the gas-phase dissociative ionization e⁻ + GaMe(OSiH3) → Ga(OSiH3)⁺ + CH3 + 2 e⁻ / r2SCAN-D4//ωB97X-D3(BJ) (remark: not checked against measurements) / thermochemical threshold energy at 0 K: 10.30 eV
F adatom on Cu(111) / rev-vdW-DF2 (remark: this method missed its lab check) / adsorption energy (negative if bound): -4.07 eV / formation energy (against HF(g) and H2(g)): -0.18 eV
alpha-gallium mononitride, substitutional silicon on the nitrogen site (SiN), using elemental reference phases for the atomic chemical potentials / HSE (remark: not checked against measurements) / formation energy with Fermi level in mid gap: 6.12 eV / most stable charge with Fermi level in mid gap: 0.00 e / formation energy with Fermi level at valence band top (charge +3): 3.22 eV / formation energy with Fermi level at valence band top (charge +1): 4.91 eV / formation energy with Fermi level at valence band top (charge 0): 6.12 eV / formation energy with Fermi level at valence band top (charge -1): 7.85 eV
amorphous InGaZnO4 of low density (4.75 g/cm³), H atom (neighbours Zn at 1.78 Å (which has 4 O), In at 1.84 Å (4 O); nearest O at 2.58 and 2.61 Å) at an O vacancy holding two H (charge 0; as two H on metals; the missing O was bonded to 2 In and 1 Zn; nearest metals In at 2.1 Å, In at 2.5 Å, Zn at 2.5 Å, Zn at 2.6 Å and Zn at 3.7 Å) / r²SCAN (remark: such values missed their lab check, which had only other elements; a learned potential made the glass) / quadrupole coupling C_Q of ²H: 0.044 MHz / field-gradient asymmetry η: 0.69
bare TiN(100), RuO4 adsorbed on a full inhibitor layer of pyridine (bound by pyridine → C5H4N* + ½ H2; 4.5 per nm²), less one molecule per cell,, 1.78 nm² cell / transition-state theory on optB88-vdW//r2SCAN+rVV10 (remark: not checked against measurements; its electronic state is in doubt; with estimated vibrations) / Arrhenius activation energy of molecular desorption (250 °C): 5.00 eV / log10 of the rate constant of molecular desorption in s⁻¹ (150 °C): -41.8 / log10 of the rate constant of molecular desorption in s⁻¹ (250 °C): -30.4 / log10 of the rate constant of molecular desorption in s⁻¹ (350 °C): -22.7
Al-doped rutile TiO2 with 2 Al replacing Ti and 1 O vacancy per 8 formula units, lowest arrangement found, (100) film at 0% biaxial strain, space group Cm, the ideal rutile cell's axes, single domain at 0 K and fixed strain / r2SCAN+rVV10 with PBEsol's Born charges and ε∞ (remark: this method missed its lab check; undoped rutile TiO2 comes out much too soft) / lowest principal static permittivity: 28.0 / middle principal static permittivity: 30.2 / highest principal static permittivity: 67.7
bond scission of adsorbed CCHCH2CHCCH2CH2CHO that gives CCHCH2CCCH2CH2CHO* and H* on ruthenium (0001) / RPBE//rev-vdW-DF2 / activation barrier from the adsorbed reactant: 0.04 eV
the reaction cyclo[CH2CH2CH2CH2CH2]* → cyclo[CH2CH2CH2CH2CH]* + H* on Rh(111) / harmonic transition-state theory on RPBE//rev-vdW-DF2 (remark: the reactant is unbound in this method, so this means little) / log10 of the forward rate constant in s⁻¹ (200 °C): 5.4 / log10 of the forward rate constant in s⁻¹ (300 °C): 6.6 / log10 of the forward rate constant in s⁻¹ (400 °C): 7.5
bare Pt(111) slab, MoO2Cl2 adsorbed on a full inhibitor layer of trimethoxy(propyl)silane (bound by Si(nPr)(OMe)3 → SiC6H15O3* + ½ H2; 1.8 per nm²), less one molecule per cell,, surface cell area 1.67 nm², p = 10 Pa / transition-state theory on optB88-vdW//r2SCAN+rVV10 (remark: not checked against measurements; with estimated vibrations) / log10 of the equilibrium fractional coverage by the intact molecule, ignoring reactions (400 °C): -2.1
CH2NH adsorbed on Si-terminated Mo5Si3(110) / optB88-vdW//rev-vdW-DF2 (remark: the same calculation in rev-vdW-DF2 missed its lab check) / adsorption energy (negative if bound): -2.23 eV / formation energy (against CH4(g), NH3(g) and H2(g)): 0.12 eV
methyl-functionalized amorphous SiO2 (model of SiOCH) with 2.8 Si-CH3/nm² and 1.4 OH/nm², reaction O-H* + SiHCl3 → O-SiHCl2* + HCl, surface cell area 1.45 nm², p = 10 Pa / transition-state theory on r2SCAN+rVV10 (remark: this method missed its lab check on sticking probabilities; a higher saddle may lie on the way; one patch of a glass that a learned potential made; the slab may have a lower form) / log10 of the net rate per site in s⁻¹, ignoring competing reactions (150 °C): -6.1 / log10 of the net rate per site in s⁻¹, ignoring competing reactions (250 °C): -5.1 / log10 of the net rate per site in s⁻¹, ignoring competing reactions (350 °C): -4.3 / log10 of the net rate per site in s⁻¹, ignoring competing reactions (450 °C): -3.8
amorphous multicomponent oxide with In, Ga and Zn cations in a mole ratio of 2:1:1, O atom (bonded to 3 In and 1 Zn at 2.05 to 2.24 Å), melt-quench model no. 2, without defects / r²SCAN (remark: such values missed their lab check; a learned potential made the glass) / quadrupole coupling C_Q of ¹⁷O: -2.50 MHz / field-gradient asymmetry η: 0.56
monoclinic hafnium(IV) oxide, copper interstitial defect (Cu_i), charge 0, spin 1/2, about C1 symmetry, nucleus: Cu with 4 O at 1.95 to 2.37 Å and 4 Hf at 2.57 to 2.74 Å, part of the defect and with the most spin / PBEsol on HSE06 geometries (remark: this charge is never the stable one) / net spin on the atom (in its Voronoi cell): 0.254 electrons
bare RuAl (110) substrate, surface Al atom (bonded to 6 Ru and 3 Al, and to C and Co of the adsorbate; 0.1 Å below the adsorbate-free surface's top heavy atom) beside reacted Co(CO)3(NO) (split into C2CoNO3 (on Al and Ru) and CO (on Ru)), 1.00 nm⁻² coverage / PBEsol ΔSCF on r2SCAN+rVV10 geometries (remark: its lab check passed, but had no case like this; other products may be lower) / core-level Al 2p3/2 binding-energy shift (relative to the substrate's own line): 0.41 eV
an adatom of Cu on free-standing monolayer 2H-MoTe2 / dielectric-dependent range-separated hybrid r2SCAN (remark: the defect holds the carrier little better than the perfect sheet does; the same atoms are lower as another defect; such values missed their lab check) / transition level above valence band (0/-1): 1.72 eV / transition level below conduction band (0/-1): 0.18 eV / transition level relative to the vacuum level (0/-1): -3.68 eV
amorphous multicomponent oxide with In, Ga and Zn cations in a mole ratio of 1:3:6, Zn atom (bonded to 4 O at 1.95 to 2.05 Å), melt-quench model no. 2, without defects / r2SCAN with semicore states (remark: such values missed their lab check; a learned potential made the glass; the sign means little, as η is near 1) / quadrupole coupling C_Q of ⁶⁷Zn: -7.4 MHz